Within rSCAN, SeS5 (P1) (remark: doubtful: it includes the strain energy of another functional's geometry) is found to have an energy of formation of 0.04 eV/atom.

Within DFT (PBE), InBiSb2Se2Te4 (Pm) is found to have an energy of formation of -0.23 eV/atom.

Within revPBE, a 2D form of AlB3N4 is found to have an energy of formation of -0.95 eV/atom.

Sb2Ge3O9 (P63/m) was studied in r2SCAN+rVV10 (remark: doubtful: it includes the strain energy of another functional's geometry), where its energy of formation equals -1.73 eV/atom.

Within r2SCAN meta-GGA, LiInAg6O4 (R-3m) is found to have an energy of formation of -0.39 eV/atom.

Within r2SCAN meta-GGA, WTi5C6 (C2/m) (remark: doubtful: it includes the strain energy of another functional's geometry) is found to have an energy of formation of -0.90 eV/atom.

Within DFT (PBE), WTiO4 (I-4m2) is found to have an energy of formation of -2.38 eV/atom.

Within revPBE, Y3NbO7 (Cmcm) (remark: doubtful: it includes the strain energy of another functional's geometry) is found to have an energy of formation of -3.19 eV/atom.

CoPdNi (I4mm) was studied in MACE-MPA-0 (machine-learned potential), where its energy of formation equals 0.03 eV/atom.

Within MACE-MPA-0 (machine-learned potential), ordered Ta1.5Nb0.5VAs0.5P2.5 (Cm) is found to have an energy of formation of -0.79 eV/atom.

Within PET-OMat-S+D3(BJ) (machine-learned potential), a 2D form of Bi2Sb4Se3Te6 (C2/m) (1 layer) is found to have an energy of formation of -0.16 eV/atom.

Within r2SCAN meta-GGA, Na2CuF4 (P21/c) is found to have an energy of formation of -2.51 eV/atom.

La2Pd2Cd (P4/mbm) was studied in MACE-MPA-0 (machine-learned potential), where its energy of formation equals -0.78 eV/atom.

HfRuTiN3 (Imm2) was studied in MACE-MPA-0 (machine-learned potential) (remark: doubtful: it relaxed to a cell whose proportions differ from the given one's by over 8%), where its energy of formation equals -1.08 eV/atom.

Within DFT (PBE), Rb3CuO2 (P21/c) (remark: doubtful: it includes the strain energy of another functional's geometry) is found to have an energy of formation of -0.99 eV/atom.

Within DFT-LDA, GeBi2Sb2Te7 (P3m1) (remark: doubtful: it includes the strain energy of another functional's geometry) is found to have an energy of formation of -0.13 eV/atom.

WMo3Se6Te2 (Pm) was studied in SevenNet-l3i5+D3(BJ) (machine-learned potential), where its energy of formation equals -0.54 eV/atom.

Sc2GeSiO7 (Cm) was studied in r2SCAN meta-GGA, where its energy of formation equals -3.10 eV/atom.

monoclinic InSe was studied in PBE+D3(BJ), where its energy of formation equals -0.49 eV/atom. Measurements on InSe (rhombohedral, R3m) find a formation enthalpy of -118 kJ/mol (298 K).

wurtzite CdS (P63mc) was studied in DFT (PBE), where its energy of formation equals -0.65 eV/atom. Measurements on it find a formation enthalpy of -161.9 kJ/mol (hexagonal).

Within DFT (PBE), ordered Ta0.5Nb0.5Sb (Imm2) (remark: doubtful: it includes the strain energy of another functional's geometry) is found to have an energy of formation of -0.06 eV/atom.

Cd3TeSe2 (Cm) was studied in PET-MAD-S 1.6 (machine-learned potential), where its energy of formation equals -0.69 eV/atom.

Within r2SCAN meta-GGA, CoNiCu (Imm2) (remark: doubtful: it includes the strain energy of another functional's geometry) is found to have an energy of formation of 0.09 eV/atom.

Cs3TlSn2Cl12 (P-4m2) was studied in PET-OMat-S (machine-learned potential), where its energy of formation equals -1.59 eV/atom.